Simulation summary

bare amorphous HfO2, reaction MoO2Cl2 → MoO2Cl* + Cl* at a full inhibitor layer of butanethiol (bound by BuSH → C4H9S* + H*; 0.8 per nm²), 1.19 nm² cell by HSE06-D3(BJ)//r²SCAN+rVV10 (remark: not checked against measurements; an unconfirmed saddle; one patch of a glass that a learned potential made) -> transition-state energy (relative to the separated reactants) -1.54 eV, activation barrier (from the adsorbed state) 1.10 eV
amorphous Al2O3 with 7.2×10¹⁴ OH/cm², reaction O-[C3H9Si]* + MoOCl4 → O-MoCl4(O[C3H9Si])* at a full inhibitor layer of (dimethylamino)trimethylsilane (bound by SiMe3(NMe2) + H* → SiC3H9* + C2H7N; 2.7 per nm²), lateral cell area: 1.11 nm² by rev-vdW-DF2//r²SCAN+rVV10 (remark: not checked against measurements; an unconfirmed saddle; one patch of a glass that a learned potential made; the slab has a lower form) -> transition-state energy (relative to the separated reactants) 1.02 eV, activation barrier (from the adsorbed state) 1.63 eV
bare Cu(111), reaction HfCl4 → HfCl3* + Cl* at a full inhibitor layer of acetylacetone (enol) (bound by Hacac → C5H7O2* + ½ H2; 2.7 per nm²), 1.48 nm² cell by optB88-vdW//r²SCAN+rVV10 (remark: not checked against measurements; the inhibitors move aside, over an unknown barrier) -> transition-state energy (relative to the separated reactants) -1.63 eV, activation barrier (from the adsorbed state) 0.23 eV, shift of the transition-state energy by the inhibitor (inhibited less uninhibited surface, each at its best site) -0.93 eV, reaction energy (from the separated reactants to the adsorbed products) -2.44 eV
pristine TiN(100), reaction RuO4 → RuO3* + O* at a full inhibitor layer of N,N-dimethylaniline (bound by PhNMe2 → C8H10N* + ½ H2; 2.2 per nm²), lateral cell area: 1.78 nm² by rev-vdW-DF2//r²SCAN+rVV10 (remark: not checked against measurements; an unconfirmed saddle; its electronic state is in doubt) -> transition-state energy (relative to the separated reactants) -4.30 eV, shift of the transition-state energy by the inhibitor (inhibited less uninhibited surface, each at its best site) 1.32 eV
hydroxylated monoclinic ZrO2(-111), with 4.5 bridging OH per nm², reaction O-H* + Ru(EtCp)2 → O-Ru(EtCp)* + EtCpH (Ru(EtCp)2 = bis(ethylcyclopentadienyl)ruthenium) at a full inhibitor layer of butylphosphonic acid (bound by BuPO3H2 + OH* → PC4H10O3* + H2O; 4.5 per nm²), less one molecule per cell,, 1.33 nm² cell by rev-vdW-DF2//r²SCAN+rVV10 (remark: not checked against measurements; from a constrained structure, not a true saddle; the reference layer relaxed to a lower form) -> transition-state energy (relative to the separated reactants) 4.65 eV, activation barrier (from the adsorbed state) 5.55 eV, shift of the transition-state energy by the inhibitor (inhibited less uninhibited surface, each at its best site) 3.77 eV
Cu2O(100) slab with 5.6 bridge-bonded OH per nm² (native Cu oxide model), reaction Ru(EtCp)2 → C14H17Ru* + H* (by C-H scission, and then H2O leaves to the gas; Ru(EtCp)2 = bis(ethylcyclopentadienyl)ruthenium) at a full inhibitor layer of (dimethylamino)trimethylsilane (bound by SiMe3(NMe2) + H* → SiC3H9* + C2H7N; 2.8 per nm²), less one molecule per cell,, lateral cell area: 1.43 nm² by optB88-vdW//r²SCAN+rVV10 (remark: not checked against measurements; from a constrained structure, not a true saddle; the highest top is that of the by-product's leaving; the true top may be higher) -> transition-state energy (relative to the separated reactants) 0.74 eV, activation barrier (from the adsorbed state) 1.81 eV, energy of an earlier top, at which the bonds change (relative to the separated reactants) 0.57 eV
amorphous TiO2 with 4.1 OH per nm², reaction O-[C3H9Si]* + Hf(NMe2)4 → O-Hf(NMe2)3* + [C3H9Si]NMe2 (Hf(NMe2)4 = tetrakis(dimethylamido)hafnium) at a full inhibitor layer of (dimethylamino)trimethylsilane (bound by SiMe3(NMe2) + H* → SiC3H9* + C2H7N; 3.4 per nm²), less one molecule per cell,, 1.46 nm² cell by HSE06-D3(BJ)//r²SCAN+rVV10 (remark: not checked against measurements; an unconfirmed saddle; one patch of a glass that a learned potential made) -> transition-state energy (relative to the separated reactants) 1.12 eV, activation barrier (from the adsorbed state) 2.08 eV
clean tungsten (110) surface, reaction Zr(NMe2)4 → C8H23N4Zr* + H* (by C-H scission; Zr(NMe2)4 = tetrakis(dimethylamido)zirconium) at a full inhibitor layer of acetic acid (bound by AcOH → C2H3O2* + ½ H2; 7.4 per nm²), less one molecule per cell,, lateral cell area: 1.48 nm² by r²SCAN+rVV10 (remark: not checked against measurements; an unconfirmed saddle) -> transition-state energy (relative to the separated reactants) 1.44 eV, activation barrier (from the adsorbed state) 2.00 eV, shift of the transition-state energy by the inhibitor (inhibited less uninhibited surface, each at its best site) 5.22 eV
BPSG dielectric containing three boron and two phosphorus atoms per 14 silicon atoms (represented by Si28B6P4O75), reaction P=O + NH3 → P(NH2)-OH of one molecule with one P=O bond, at one 1.45 Å bond picked for a low transition state, with the attacked P bonded to O at 1.45, O at 1.56, O at 1.57 and O at 1.58 Å, and the double bond's O to P at 1.45 Å, the 1st of 2 such by PBE0-D3(BJ) on r²SCAN+rVV10 geometries (remark: barely checked against measurements; the glass is a bond-switching model; probably about 0.2 eV too low, to judge by coupled cluster on molecules) -> transition-state energy (relative to the free gas and the empty glass) 0.97 eV, activation barrier (from the molecule's lowest state beside the bond) 1.48 eV
clean ruthenium (0001) surface, reaction HfCl4 → HfCl3* + Cl* at a full inhibitor layer of methanesulfonic acid (bound by MeSO3H → CH3SO3* + ½ H2; 5.7 per nm²), lateral cell area: 1.57 nm² by r²SCAN+rVV10 (remark: not checked against measurements; includes a rearrangement of the surface; the inhibitors move aside, over an unknown barrier; the top may be a constrained point on the way into the layer) -> transition-state energy (relative to the separated reactants) -0.01 eV, shift of the transition-state energy by the inhibitor (inhibited less uninhibited surface, each at its best site) 2.81 eV
hydroxylated (101) surface of α-cristobalite SiO2, 4.9 OH nm⁻², all single silanols, reaction O-Zr(C5H5)(NMe2)2* + H → O-Zr(C5H5)(NMe2)* + HNMe2 (ligand's removal by a hydrogen atom; following O-H* + ZrCp(NMe2)3 → O-Zr(C5H5)(NMe2)2* + HNMe2; the grafted Zr is bonded to one O of the surface), 1.63 nm² slab cell by r²SCAN+rVV10 (remark: not checked against measurements) -> transition-state energy (relative to the separated reactants) -0.45 eV
AlN(0001) surface terminated by NH2 on three quarters of the top Al and by NH3 on the remaining quarter, reaction N-H* + MoO2Cl2 → N-MoOCl2(OH)*, lateral cell area: 1.00 nm² by HSE06-D3(BJ)//r²SCAN+rVV10 (remark: r2SCAN+rVV10 missed its lab check on barriers; a higher saddle may lie on the way; other bonds change too; the polar slab has an unscreened field) -> transition-state energy (relative to the separated reactants) -0.61 eV
native oxide of Co metal (wurtzite CoO(0001) model, 5.7 bridging OH groups per nm²), reaction aniline → NHPh* + H* (by N-H scission), lateral cell area: 1.40 nm² by optB88-vdW//r²SCAN+rVV10 (remark: r2SCAN+rVV10 missed its lab check on barriers; a lower path may exist; this method nearly closes the oxide's gap) -> transition-state energy (relative to the separated reactants) -0.70 eV
P2O5-SiO2 glass with an atomic ratio Si:P of 8:1 (model composition Si32P4O74), reaction Si-O + H2O → Si-OH + H-O of one molecule with one Si-O bond, lowest located in a site search for this bond type by PBE0-D3(BJ) on r²SCAN+rVV10 geometries (remark: barely checked against measurements; the glass is a bond-switching model; probably about 0.2 eV too low, to judge by coupled cluster on molecules) -> transition-state energy (relative to the free gas and the empty glass) 0.33 eV
clean molybdenum (110) surface, reaction Mo(CO)6 → Mo(CO)5* + CO* at a full inhibitor layer of CF3COOH (bound by CF3COOH → C2OF3* + O* + ½ H2; 3.9 per nm²), lateral cell area: 1.54 nm² by rev-vdW-DF2//r²SCAN+rVV10 (remark: not checked against measurements; from a constrained structure, not a true saddle) -> transition-state energy (relative to the separated reactants) 0.91 eV, activation barrier (from the adsorbed state) 1.39 eV, shift of the transition-state energy by the inhibitor (inhibited less uninhibited surface, each at its best site) 5.54 eV
β-Si3N4(0001) surface with OH and NH densities of 6.0 and 6.0 nm⁻², respectively, reaction O-H* + Ru(EtCp)2 → O-Ru(EtCp)* + EtCpH (Ru(EtCp)2 = bis(ethylcyclopentadienyl)ruthenium) at a full inhibitor layer of bis(dimethylamino)dimethylsilane (bound by SiMe2(NMe2)2 + H* → SiC4H12N* + C2H7N; 2.0 per nm²), lateral cell area: 1.50 nm² by optB88-vdW//r²SCAN+rVV10 (remark: not checked against measurements; from a constrained structure, not a true saddle; the slab has a lower form) -> transition-state energy (relative to the separated reactants) 3.29 eV, activation barrier (from the adsorbed state) 4.09 eV, shift of the transition-state energy by the inhibitor (inhibited less uninhibited surface, each at its best site) 2.77 eV
a-SiOₓ (x = 1.75, Si40O70 model), reaction Si-O + NH3 → Si-NH2 + H-O of one molecule with one Si-O bond, one scissile bond of 1.63 Å selected for a low-lying transition state, with 4 O around the target Si and 2 Si around the leaving O, whose other bond is at 137° to it by r²SCAN on r²SCAN+rVV10 geometries (remark: barely checked against measurements; the glass is a bond-switching model; probably about 0.2 eV too low, to judge by coupled cluster on molecules) -> transition-state energy (relative to the free gas and the empty glass) 0.61 eV, activation barrier (from the molecule's lowest state beside the bond) 1.01 eV
a-SiBCN containing 8 at.% H (Si28B24N54C8H10 cell), reaction B-N + H2O → B-OH + H-N of one molecule with one B-N bond, lowest located in a site search for this bond type by rev-vdW-DF2 on r²SCAN+rVV10 geometries (remark: barely checked against measurements; the glass is a bond-switching model; this glass's gap and easiest reactions may be those of defects; probably about 0.2 eV too low, to judge by coupled cluster on molecules; the attacked bond doesn't fully break) -> transition-state energy (relative to the free gas and the empty glass) -0.25 eV
Si36N22C28H54 model of a-SiCN:H at 39 at% H, reaction Si-H + CH3OH → Si-OCH3 + H2 of one molecule with one Si-H bond, averaged over 3 representative bonds by rev-vdW-DF2 on r²SCAN+rVV10 geometries (remark: barely checked against measurements; the glass is a bond-switching model; probably about 0.2 eV too low, to judge by coupled cluster on molecules) -> transition-state energy (relative to the free gas and the empty glass) 1.37 eV, activation barrier (from the molecule's lowest state beside the bond) 1.90 eV